r²SCAN run on MgRhPd6 in P4/mmm finished: formation energy = -0.20 eV per atom
r²SCAN run on LiPmSe2 in R-3m finished: formation energy = -1.93 eV per atom
r²SCAN run on MgPd4Sn5 in C2/m finished: formation energy = -0.41 eV per atom
r²SCAN run on Y4SbS3 in Cmmm finished: formation energy = -2.00 eV per atom